- MnPtPdNi in Pmmm, No. 47: PBEsol enthalpy of formation -0.20 eV/atom
- GaAlN2 in P3m1, No. 156, biaxially strained by +0.5% in the (0001) plane: r2SCAN electron effective mass 0.24 m_e
- Y5Si3C in P63/mcm, No. 193, +3.6% [1-100] uniaxial strain: PBE (remark: doubtful: the average over energy may be far from the value at the Fermi level itself, and can even change the other way) near-Fermi-level density of states (DOS, window half-width ≈ 0.4 eV) 0.578 states/eV per atom
- In2SeS in P63mc, at 1 GPa: PET-OMat-S+D3(BJ) (machine-learned potential) lowest zone-center optical phonon frequency (negative if imaginary) 21.87 cm^-1
- HfTiN2 in C2/m, No. 12: MACE-MPA-0 (machine-learned potential) enthalpy of formation -1.79 eV/atom
- Li8GeO6 in R-3, No. 148, biaxially strained by +1.6% in the (0001) plane: GLLB-SC (remark: doubtful) harmonic average of the effective mass of holes over crystal directions 1.603 m_e
- MnO in R-3m, No. 166, +2% strain along [11-20], no Poisson relaxation: SCAN theoretical electronic band gap 1.64 eV [lab value: unstrained MnO (manganosite, Fm-3m): band gap = 3.6 eV]
- Ru2PdNiSi2 in P-6m2, No. 187: MACE-MPA-0 (machine-learned potential) G_VRH 39.34 GPa, Hill-averaged Young's modulus 112.2 GPa, C11 320.9 GPa, C12 295.7 GPa, C13 188.8 GPa, C33 330.0 GPa
- K3Sb in P63/mmc, +1% biaxial strain in the (0001) plane: PBEsol ΔE vs. the undeformed cell 0.842 meV atom⁻¹, mean in-plane normal stress in the tension-positive convention 0.334 GPa
- B2 MnZn: AM05+SOC near-Fermi-level density of states (DOS, window half-width ≈ 0.4 eV) 0.636 states/eV per atom, largest local spin magnetic moment μ_spin 3.329 μB [lab value: Mn0.50Zn0.50 (alloy, β1, CsCl type, Pm-3m): ordered moment = 3.4 μB (for Mn, canted, total Mn moment, neutron diffraction)]
- Ge2S3Se, two-dimensional structure: HSEsol (remark: doubtful: the step to a band edge, which was taken from another method's bands, may not hold here) EA 5.52 eV
- BiSbS3, two-dimensional structure, biaxial in-plane strain ε = +2.4%: LDA ΔE vs. the undeformed cell 9.593 meV atom⁻¹, average in-plane stress (tensile positive) 2.315 N/m